{"compound": "BaTiNb2O8", "space_group": "P-3m1", "method": "r2SCAN+rVV10", "E_f [eV atom⁻¹]": -3.07}
{"compound": "MgSi5", "space_group": "P-6m2", "method": "DFT-HSE06", "density of states within about 0.2 eV of the Fermi energy [states/eV per atom]": 0.374}